Computed values

According to r2SCAN+rVV10//rev-vdW-DF2, CH2C(O)CHCHCHCH* + O* → CHCHCHCHC(CH)O* + OH* on Ir(211) (remark: not checked against measurements) has a reaction energy for separately adsorbed reactants and products of -0.14 eV.
According to r²SCAN, antisite Ga on the Zn sublattice complexed with antisite Zn on the Ga sublattice in Ga1 In1 O4 Zn1 in P2/m, #10 (Ga and Zn ordered in rows, charge 0, atom: O with 3 Ga at 1.92 to 1.94 Å and 1 Zn at 2.45 Å, 1.9 Å from the defect) has a QTAIM atomic charge of O in the ground state of -1.31 e and a defect-induced change in the Bader charge on oxygen of -0.01 e.
At the PBEsol level, zinc-doped wurtzite BeO (50% of cation sites) (stress-free, one quasi-random Be24Zn24O48 cell) (remark: not checked against measurements) shows a static k value perpendicular to the c-axis at fixed strain of 8.90, an ε∥(0) for E ∥ c at fixed strain of 9.74, an εxx^∞ (x ⊥ c) of 3.84 and an εzz^∞ (z ∥ c) of 3.94.
According to HSE06 on r2SCAN geometries, an O atom (bonded to 2 In and 1 Zn; 3.27 Å from the defect) at interstitial H (charge -1; as a hydroxyl; nearest metals Zn at 2.2 Å, In at 2.4 Å, Zn at 2.5 Å, In at 2.6 Å and Zn at 2.6 Å) in amorphous ternary oxide containing indium and zinc in a mole ratio of 1 to 3 (remark: such values missed their lab check; a learned potential made the glass; it may ionize in a larger cell; metals trap two of the electrons, and in HSE06 such forms are almost never as stable as charge +1; includes a lasting rearrangement of the glass) has a ¹⁷O quadrupolar coupling constant C_Q of 5.47 MHz.
At the r²SCAN level, one O atom captured by the Co monovacancy in Co1 Si1 in P213, #198 (O next to 2 Si and 1 Co) shows a nearest O–Si separation of 1.72 Å, a nearest O–Co separation of 1.94 Å and an off-center displacement of O from the vacancy at the nearest ideal Co site of 1.14 Å.
At the transition-state theory on HSE06-D3(BJ)//r2SCAN+rVV10 level, MoCl5 adsorbed on a full inhibitor layer of benzenethiol (bound by PhSH + OH* → C6H5S* + H2O; 2.7 per nm²) on amorphous Al2O3 with 7.2 OH per nm² (1.11 nm² cell, gas at 10 Pa) (remark: not checked against measurements; one patch of a glass that a learned potential made; the slab has a lower form; with estimated vibrations) shows a log10 θeq of the intact molecule at 400 °C, neglecting reactions of -2.3.
According to r2SCAN+rVV10, Pca2₁ HfO2 with 12.5% Al on cation sites and 6.25% F on anion sites (stress-free, one quasi-random Hf28Al4O60F4 cell, uniform polarization reversal through the tetragonal structure) (remark: a more distorted form of the stress-free polar phase is lower; the tetragonal structure is distorted) has an average volume per cation in the transition-state structure of 33.12 Å^3 and a calculated Eg (at the transition state) of 4.91 eV.
According to PBEsol at r2SCAN's lattice, an Al-for-Si substitution complexed with F in an interstitial position in 4H-SiC in P63mc, #186 (4H polytype, charge 0, Cs symmetry, local vibrational mode: the 3rd highest of 4, mostly of atoms other than the defect's F and Al, in a phonon gap) (remark: its lab check passed, but had no case like this) has a harmonic frequency ω of 694 cm⁻¹.
At the PBEsol level, koutekite (Cu5As2) (r2SCAN structure, axes c < a < b) shows a product of bulk resistivity and electron mean free path for current along a, with constant mean free path of 12.1 ×10⁻¹⁶ Ω m², a ρ₀λ product along b (constant mean free path approximation) of 13.5 ×10⁻¹⁶ Ω m², a product of bulk resistivity and electron mean free path for current along c, with constant mean free path of 14.5 ×10⁻¹⁶ Ω m² and a resistivity scaling figure of merit ρλ (constant-λ approximation, from orientation-averaged σ) of 13.3 ×10⁻¹⁶ Ω m².
At the DD-PBE0 on HSE06 geometries level, In at a substitutional site complexed with O in an interstitial position in diamond cubic Si (charge 0, spin 1/2, about Cs symmetry, nucleus: O with 2 Si at 1.62 to 1.64 Å, part of the defect, 1.62 Å from the atom with the most spin) shows an a_iso(¹⁷O) of -32.3 MHz, a uniaxial hyperfine constant b of the oxygen-17 nucleus (A∥ = a + 2b) of -6.66 MHz, a ¹⁷O CQ of -4.99 MHz and an atomic spin population (Voronoi partitioning) of 0.048 electrons.
At the PBEsol level, Co at a substitutional site in fcc Cu (remark: this method missed its lab check) shows a one third of the trace of the isotropic elastic dipole tensor, Tr(P)/3 (positive if the defect expands the lattice) of -1.2 eV.
According to HISS, a vacant O site with NH introduced, located close to where amorphous SiO2 meets amorphous InGaZnO4 in model 2 (2.3 Å into the amorphous InGaZnO4 from interface 1) (remark: one site in one model; the passivant doesn't stay bonded at the defect; includes a wider rearrangement of the stack; the same calculation in HSE06 missed its lab check) has a thermodynamic charge-state transition energy (+2/0) measured from the valence band top of amorphous InGaZnO4 of 2.03 eV.
According to LDA on r2SCAN+rVV10 geometries, a free-standing (01-11) film of 3 cation layers cut from hexagonal (P-3m1) La2O3 (indexed on a 3.9 × 3.9 × 6.1 Å cell, bare) (remark: not checked against measurements) has a surface energy γ (mean of both faces) of 0.88 J/m2, an energy relative to the bulk hexagonal (P-3m1) phase of 499.2 meV per cation and a vacuum-level difference ΔE_vac between the two sides (absolute value) of 0.00 eV.
At the scalar-relativistic ωB97M-V level, a two-atom system of uncharged Sc and Cu in free space (lowest electronic state found, spin-unrestricted) (remark: unlike r2SCAN's) shows a 2M_S at R = 0.25 Å of 0.00.
According to r2SCAN-D4/SMD//B3LYP-D4 with no outer waters, [In(H2O)6]³⁺(aq) + NO3⁻(aq) ⇌ [In(NO3)(H2O)5]²⁺(aq) + H2O (ligand, in any protonation state: nitrate) (remark: the same calculation in ωB97M-V/SMD missed its lab check; the method's mean absolute error on like measurements is 8.8 log units) has a log10 of the stability constant at 25 °C of 3.5.
According to ωB97X-D3(BJ), gaseous GaCl3(SMe2)⁺ (doublet, in loosely held pieces, cation of: trichloro(dimethyl sulfide)gallium) has an energy of zero-point vibrations of 2.196 eV.